{"formula": "a Ge dangling bond (backed by two Si and one Ge) near the interface of SiO2 on relaxed Si0.25Ge0.75(001)", "case": "0.9 Å into the Si0.25Ge0.75 from interface 1, total charge 0, reaction: Ge• + H2O → Ge-OH + H", "xc": "HISS", "remark": "one path at one site in one model; the released atom ends up bonded, not free; the products have a lower arrangement; not checked against measurements", "energy of the reaction-path end point relative to the neutral dangling bond and H₂O at infinite separation [eV]": 0.67}
{"formula": "Sn-doped m-ZrO₂ (P21/c), 6.25 cat% Sn", "case": "εxx = εyy = 0% referred to the polar phase's (111) plane, this phase's own lowest-energy orientation, one SQS realization, Zr₃₀Sn₂O₆₄", "xc": "r2SCAN+rVV10", "remark": "the monoclinic phase is strongly distorted", "Born effective charge Z* of Sn (average) [e]": 4.47, "Born effective charge Z* of Zr (average) [e]": 5.35, "Born effective charge Z* of O (average) [e]": -2.65}
{"formula": "m-hafnia", "case": "scandium substitutional on hafnium neighboring the oxygen vacancy, charge +2, spin 1/2, on the O site with 3 Hf at a mean 2.08 Å, about C1 symmetry, nucleus: O with 1 Sc at 2.17 Å and 2 Hf at 2.19 to 2.31 Å, with the most spin", "xc": "HSE06", "net p-electron spin within the atom's projector augmented-wave sphere [electrons]": 0.631}
{"formula": "a-InGaZnO₄ with OH coverage of 6.9 nm⁻²", "case": "C atom (in C2H5Al; bonded to 2 H, C and Al) of the adsorbed product of the step O-H* + O-AlEt2* → (O)2AlEt* + C2H6 (earlier: AlEt3 monomer binds at O-H and loses Et as C2H6), θ = 0.86 nm⁻²", "xc": "r2SCAN ΔSCF on r2SCAN+rVV10 geometries", "remark": "not checked against measurements; one small patch, and a learned potential made the glass; the surface is metastable, as it has a lower form; the product may have lower forms", "carbon 1s core-electron binding energy shift (ΔCEBE) from C bonded to 2 H, C and Al in an isolated Al(C₂H₅)₃ molecule [eV]": -1.64, "initial-state part of the C 1s binding-energy shift relative to C bonded to 2 H, C and Al in gaseous AlEt3 [eV]": -0.71, "final-state (screening) contribution to the C 1s core-level shift relative to C bonded to 2 H, C and Al in gaseous AlEt3 [eV]": -0.93}
{"formula": "clean Pt(111) surface", "case": "C atom (in CH3; bonded to 3 H, and to Pt of the surface) of the adsorbed product of the step OMe* → O* + CH3* (earlier: OMe is adsorbed alone), θ = 0.94 nm⁻²", "xc": "PBEsol ΔSCF on r2SCAN+rVV10 geometries", "remark": "the program warned about the relaxation's electronic state; the product may have lower forms", "binding energy of the C 1s photoemission line (zero at the Fermi level, calibrated using one measured line) [eV]": 283.05}
{"formula": "reaction H2* → 2 H* on Si-terminated IrSi(011) (axes b < a < c) precovered with 8.9 Cl per nm²", "case": "periodic surface cell of 1.57 square nanometres", "xc": "rev-vdW-DF2", "remark": "not checked against measurements", "reaction energy E_rxn, non-interacting separate adsorbates [eV]": -1.02}
{"formula": "hydroxylated α-Al2O3(0001), with 15.3 bridging OH per nm²", "case": "band of the symmetric Mo-F stretch of F bonded to Mo (one mode per cell) at the reacting site after the step O-MoF5* + H2O → O-MoF4(OH)* + HF (earlier: MoF6 binds at O-H and loses F as HF), 1.4 nm² cell", "xc": "r2SCAN+rVV10", "remark": "the product may have lower forms", "⟨d⟩ of the stretching bonds [Å]": 1.893, "bond-parallel Cartesian force constant k∥ between the two bonded atoms [eV/Å²]": 17.6}
{"formula": "BAs", "sg": "F-43m", "case": "in tension along [211], other stresses relaxed", "xc": "r²SCAN", "bond distance r_B–As (bond with the largest elongation, ε_tensile = 20%) [Å]": 2.590}
{"formula": "CaTiO₃ in the perovskite structure with 1 Ba and 1 Zr substituting for Ca and Ti, respectively, per 8 f.u.", "case": "stress-free P1 structure, one SQS configuration", "xc": "HSE06 on r2SCAN+rVV10 geometries", "remark": "not checked against measurements", "calculated band gap [eV]": 4.06}
{"formula": "amorphous gallium-zinc oxide (1:1 Ga:Zn)", "case": "O atom (bonded to 2 Ga and 1 Zn at 1.84 to 1.97 Å) (the lower in coupling of 2 such), quenched sample no. 5, free of defects", "xc": "HSE06 on r2SCAN geometries", "remark": "such values missed their lab check; a learned potential made the glass", "C_Q(¹⁷O) [MHz]": 5.11}
{"formula": "alpha-quartz SiO2", "sg": "P3221", "case": "Mg on Si's site next to interstitial Li, charge 0, spin 1/2, about C1 symmetry, nucleus: O with 2 Si at 1.59 to 1.63 Å, 2.53 Å from the atom with the most spin", "xc": "DD-PBE0 on HSE06 geometries", "a_iso(¹⁷O) [MHz]": -2.85, "¹⁷O anisotropic hfi parameter (A∥ − a)/2 [MHz]": -6.28, "¹⁷O quadrupole coupling constant [MHz]": -5.31, "Voronoi spin population of the atom [electrons]": 0.029}
{"formula": "one Ti atom adsorbed on the Rh(111) slab with an applied equibiaxial tensile strain of 3%", "xc": "r2SCAN+rVV10", "remark": "this method missed its lab check on metal adatoms; the slab's magnetism may be an artefact", "adatom adsorption energy E_ads (gas-phase atom as zero, negative if bound) [eV]": -6.344}
{"formula": "Si-O bond breaking by H2O in the water-solvated Si(OH)₂F-OSi(OH)₃ cluster model of SiO₂", "case": "1 extra explicit H2O, pure water, associative mechanism", "xc": "ωB97M-V/SMD//B3LYP-D4", "remark": "this method missed its lab check", "relative Gibbs energy of the pre-reactive complex (25 °C, separated reactants as zero) [kJ mol⁻¹]": 3.8, "ΔG‡(TS1) vs. separated reactants (Si–O formation, 25 °C) [kJ mol⁻¹]": 39.1, "Gibbs energy change from the separated reactants to the first intermediate (adduct) at 25 °C [kJ mol⁻¹]": 34.2, "ΔG(TS2, 2 H transfers) vs. separated reactants at 25 °C [kJ mol⁻¹]": 76.3, "G_rel of intermediate 2 (adduct, 25 °C, reference: reactants at infinite separation) [kJ mol⁻¹]": 53.0, "Gibbs free energy change from the separated reactants to the product complex at 25 °C [kJ mol⁻¹]": 27.6}
{"formula": "cubic Y2O3", "sg": "Ia-3", "case": "Ir on Y's site, on the 8a site with 6 O neighbours at a mean 2.28 Å", "xc": "r²SCAN", "remark": "the spin is unsure; this charge state isn't settled", "μ_Ir in the PAW sphere at defect charge state q = -3 [μ_B]": 0.85}
{"formula": "Al(C2H5)2(hfac) adsorbed on Al/Cu-terminated θ-CuAl2(101)", "case": "hfac: hexafluoroacetylacetonate", "xc": "rev-vdW-DF2", "smallest bond length between O of the adsorbate and Al of the surface [Å]": 1.86, "smallest bond length between C of the adsorbate and Cu of the surface [Å]": 2.10, "maximum Al-C bond length within the adsorbate [Å]": 1.98, "length of the longest C-C bond within the adsorbed species [Å]": 1.54, "maximum Al-O bond length within the adsorbate [Å]": 1.95, "maximum O-C bond length within the adsorbate [Å]": 1.47}
{"formula": "the reaction Ti(CH3)Cl3* → TiCl3* + CH3* on Si-terminated C54-TiSi2(111) precovered with 3.7 N(CH3)2 per nm²", "case": "1.36 nm² cell", "xc": "r2SCAN+rVV10//rev-vdW-DF2", "remark": "the same calculation in rev-vdW-DF2 missed its lab check on clean surfaces' barriers; the barrier may be far too high, as the path may not begin at the reactant's lowest pose; it binds differently on the clean surface", "change in apparent activation energy relative to the clean surface, both measured from the gas phase [eV]": 0.94}
{"formula": "aqueous [PtCl(OH)2(H2O)]⁻", "case": "square planar, singlet", "xc": "ωB97M-V/SMD//B3LYP-D4 with no outer waters", "E_HOMO [eV]": -8.215, "lowest unoccupied molecular orbital (LUMO) energy (state may be diffuse) [eV]": 0.850, "solvation free energy (continuum model) [kJ mol⁻¹]": -308.8, "μ about the COM [D]": 7.13}
{"formula": "HfB2", "sg": "P6/mmm", "case": "Cl trapped at a vacancy of Hf, Cl next to 4 B and 2 Hf", "xc": "PBEsol on rescaled r2SCAN geometries", "remark": "not checked against measurements", "binding energy Eb between the vacancy and the Cl interstitial (zero-point vibrations omitted, positive if binding is favourable) [eV]": 7.85, "Eb(Cl–vacancy) for interstitial Cl (positive = bound, incl. r²SCAN ZPE) [eV]": 7.90}
{"formula": "layered hexagonal (held flat) Zn0.67Mg0.33O with Zr on 4.17% of the cation sites and compensating vacancies on 4.17% of the cation sites", "case": "stress-free, one quasi-random Zn28Mg16Zr2O48 cell", "xc": "r2SCAN+rVV10", "ECN of O": 4.4, "mean bond length around O [Å]": 2.028}
{"formula": "m-Hf₀.₅Zr₀.₅O₂ (110) slab in vacuum (P21/c, 8 cation layers)", "case": "plane-by-plane Hf/Zr alternation, 1 × (3 O exchanged for 2 N) per surface, cell area 38 Å²", "xc": "r2SCAN+rVV10", "remark": "not checked against measurements; the k-mesh can miss a band edge", "electron affinity (EA) from the bulk conduction band minimum, higher-vacuum-level face [eV]": 1.81, "depth of the bulk conduction band minimum below vacuum on the lower-vacuum-level side [eV]": 1.49}
{"formula": "unpassivated AlN(101̄0) surface", "case": "etch step CF4(g) → CF2 (on 1 N) + 2 F (each on 1 Al), with the surface's Al-N formed, and Al-N parted (CF4 breaking its C-F bond), lateral cell size: 0.93 nm²", "xc": "rev-vdW-DF2//r2SCAN+rVV10", "remark": "not checked against measurements; crowded by its periodic images", "initial-state adsorption energy Ead (negative for binding) [eV]": -0.26, "reaction energy from separated reactants to product [eV]": -5.19}
{"formula": "amorphous indium-zinc oxide (5:1 In:Zn)", "case": "In atom (bonded to 5 O and 1 H; to 6 O without the defect; 1.96 Å from the defect) at an O vacancy holding one H (charge -1; as H on metal; the missing O was bonded to 3 In; nearest metals In at 1.9 Å, In at 2.0 Å, In at 3.4 Å, In at 3.5 Å and Zn at 3.5 Å)", "xc": "r²SCAN", "remark": "such values missed their lab check, which had only other elements; a learned potential made the glass; it may ionize in a larger cell; metals trap two of the electrons, and in HSE06 such forms are almost never as stable as charge +1", "¹¹⁵In NMR quadrupolar coupling parameter C_Q [MHz]": -108, "quadrupolar asymmetry parameter ηQ": 0.35}
{"formula": "amorphous In-Ga-Zn-O (In:Ga:Zn = 3:1:1)", "case": "O atom (bonded to 2 In, 1 Ga and 1 Zn; 2.84 Å from the defect) at interstitial H (charge -1; as H on metal; nearest metals Zn at 1.6 Å, In at 2.0 Å, In at 2.7 Å, Ga at 3.1 Å and In at 3.4 Å)", "xc": "LAK on r2SCAN geometries", "remark": "such values missed their lab check; a learned potential made the glass; usually not the lowest form at this charge", "C_Q(¹⁷O) [MHz]": -3.32}
{"formula": "interstitial H close to the interface of HfO₂ on the In-terminated (001) surface of InP", "case": "6.2 Å into the InP from interface 2, the lower cation-terminated (001) face of InP against HfO2, bonded to 1 P at charge +1, bonded to 1 In at charge -1, Fermi level at the VBM of InP, against H2 molecules", "xc": "r²SCAN", "remark": "one site in one model; its depth differs with its charge; not checked against measurements", "formation energy, charge state +1 [eV]": 0.25, "formation energy, charge state -1 [eV]": 2.30}
{"formula": "a bilayer of H-WSeTe (Te-W-Se from the bottom) on H-WSeTe (Se-W-Te from the bottom) in AbA CbC stacking", "case": "sites lettered from the bottom, anions in capitals", "xc": "LDA", "remark": "not checked against measurements", "VBM relative to the vacuum level above [eV]": -5.567, "conduction-band minimum (CBM) measured from the upper-surface vacuum level [eV]": -4.247}
{"formula": "hexagonal V₂AlC (vanadium aluminum carbide)", "sg": "P6₃/mmc", "case": "palladium substitutional on carbon", "xc": "RPBE on r2SCAN geometries", "remark": "not checked against measurements", "defect formation energy of dissolved Pd, carbon chemical potential from diamond, Pd from its bulk [eV]": 5.59}
{"formula": "reaction CH3* → CH2* + H* on Al-terminated Al3Ti(110) precovered with 8.6 CH3 per nm²", "case": "periodic surface cell of 1.4 square nanometres", "xc": "rev-vdW-DF2", "remark": "this method missed its lab check on clean surfaces' barriers; the surface itself rearranges; the layer rearranges into a lower form than its reference; an adsorbed state may be short-lived; the layer has a lower arrangement that the search missed; the layer is metastable; only an estimate, as no saddle converged", "reverse reaction barrier with respect to separately adsorbed products [eV]": 1.14}
{"formula": "Si₀.₅Ge₀.₅(100)-2×1 with one H saturating the dangling bond of each dimer atom", "case": "etch step (*Ge)(*Si)GeF2 + HF(g) → (*Si)GeF3 + *GeH (HF breaking the Ge-Ge back bond; once the site has reacted with 1 HF), the Ge atom with initial neighbours F 1.75 Å, F 1.77 Å, Si 2.39 Å, Ge 2.43 Å, cleaving its 2.43 Å bond, 1.22 nm² slab cell", "xc": "r2SCAN+rVV10", "remark": "not checked against measurements; one random arrangement of the alloy", "initial-state adsorption energy Ead (negative for binding) [eV]": -0.48, "reaction energy from separated reactants to product [eV]": -0.07}
{"formula": "pristine monoclinic ZrO₂(1̄11)", "case": "Cl atom (bonded to 2 Zr of the surface) of reacted PCl3 (split into Cl2P (on O and Zr) and Cl (on Zr)), θ = 0.75 nm⁻²", "xc": "HSE06 ΔSCF on r2SCAN+rVV10 geometries", "remark": "not checked against measurements; other products may be lower", "Cl 2p3/2 XPS chemical shift referenced to the Cl atom bonded to P in the free PCl₃ molecule [eV]": -3.11}
{"formula": "electron ionization of gaseous MoF₅(SH) with neutral loss of MoF₅ to leave SH⁺ and 2 free electrons", "xc": "CCSD(T)//ωB97X-D3(BJ)", "remark": "not checked against measurements; some of this molecule's thresholds have a large triples correction", "thermodynamic threshold energy at 0 K [eV]": 11.67}
{"formula": "SnS-type PbGeSSe monolayer with an upper Ge–Se sublayer and a lower Pb–S sublayer", "case": "uniform polarization reversal at fixed lattice", "xc": "HSE06 on r2SCAN+rVV10 geometries", "remark": "not checked against measurements; not at this method's own saddle", "energy barrier for polarization reversal [meV per 4-atom cell]": 83.99}
{"formula": "antipolar orthorhombic (Pbca) Hf₀.₅Zr₀.₅O₂ co-doped with 6.25 cat.% Sr and 12.5 cat.% Nb", "case": "relaxed lattice parameters and positions (zero stress), one Hf₁₃Zr₁₃Nb₄Sr₂O₆₄ SQS, no configurational averaging", "xc": "r2SCAN+rVV10", "remark": "not checked against measurements", "smallest of the three pseudocubic lattice parameters [Å]": 5.025, "median of the three pseudocubic lattice parameters [Å]": 5.084, "length of the longest pseudocubic cell edge [Å]": 5.256}